Calculated properties

Within r2SCAN, BaMg3Au in P21/m is found to have a states at the Fermi level per eV per atom of its element (Ba 5d) of 0.80 and a states at the Fermi level per eV per atom of its element (Au 5d) of 0.037.
Within r2SCAN, Zr2Pd4ZnAl in No. 164 is found to have a states at the Fermi level per eV per atom of its element (Zr 4d) of 1.11, a states at the Fermi level per eV per atom of its element (Pd 4d) of 0.16, a states at the Fermi level per eV per atom of its element (Zn 3d) of 0.010 and a states at the Fermi level per eV per atom of its element (Al 3p) of 0.71.
Y3ScSi2C in Immm was studied in r2SCAN, where its states at the Fermi level per eV per atom of its element (Y 4d) equals 0.095, its states at the Fermi level per eV per atom of its element (Sc 3d) equals 0.067, its states at the Fermi level per eV per atom of its element (Si 3p) equals 0.041 and its states at the Fermi level per eV per atom of its element (C 2p) equals 0.026.
K6TiF12 in No. 148 was studied in r2SCAN, where its states at the Fermi level per eV per atom of its element (Ti 3d) equals 0.00 and its states at the Fermi level per eV per atom of its element (F 2p) equals 1.00.
Sr2Ag3Au in No. 69 was studied in r2SCAN, where its states at the Fermi level per eV per atom of its element (Sr 4d) equals 0.39, its states at the Fermi level per eV per atom of its element (Ag 4d) equals 0.025 and its states at the Fermi level per eV per atom of its element (Au 5d) equals 0.037.
ScAu2Ge in No. 63 was studied in r2SCAN, where its states at the Fermi level per eV per atom of its element (Sc 3d) equals 0.61, its states at the Fermi level per eV per atom of its element (Au 5d) equals 0.11, its states at the Fermi level per eV per atom of its element (Ge 4s) equals 0.032 and its states at the Fermi level per eV per atom of its element (Ge 4p) equals 0.41.
Within r2SCAN+rVV10, Ca2AgBi in No. 123 is found to have a states at the Fermi level per eV per atom of its element (Ca 3d) of 0.16, a states at the Fermi level per eV per atom of its element (Ag 4d) of 0.015, a states at the Fermi level per eV per atom of its element (Bi 6s) of 0.009 and a states at the Fermi level per eV per atom of its element (Bi 6p) of 0.43.
Within r2SCAN, ScW5Mo6 in No. 71 is found to have a states at the Fermi level per eV per atom of its element (Sc 3d) of 0.37, a states at the Fermi level per eV per atom of its element (W 5d) of 0.30 and a states at the Fermi level per eV per atom of its element (Mo 4d) of 0.57.
Within r2SCAN, Rb2K4AuO in No. 1 is found to have a states at the Fermi level per eV per atom of its element (Au 5d) of 0.007 and a states at the Fermi level per eV per atom of its element (O 2p) of 0.087.
Within r2SCAN, V2Ni13 in P-1 is found to have a states at the Fermi level per eV per atom of its element (V 3d) of 0.84 and a states at the Fermi level per eV per atom of its element (Ni 3d) of 0.93.
NpOsSi in No. 62 was studied in r2SCAN, where its states at the Fermi level per eV per atom of its element (Np 6d) equals 0.30, its states at the Fermi level per eV per atom of its element (Np 5f) equals 0.97, its states at the Fermi level per eV per atom of its element (Os 5d) equals 0.37 and its states at the Fermi level per eV per atom of its element (Si 3p) equals 0.16.
Mo2Ga2Al7 in No. 12 was studied in r2SCAN, where its states at the Fermi level per eV per atom of its element (Mo 4d) equals 0.58, its states at the Fermi level per eV per atom of its element (Ga 4s) equals 0.023, its states at the Fermi level per eV per atom of its element (Ga 4p) equals 0.19 and its states at the Fermi level per eV per atom of its element (Al 3p) equals 0.13.